tetragonal SrBa2SiO (P4/mmm) by r²SCAN+rVV10 -> nearest-neighbour bond length d(Sr–O) 2.55 Å, nearest-neighbour bond length d(Ba–O) 2.65 Å, nearest-neighbour bond length d(Ba–Si) 3.68 Å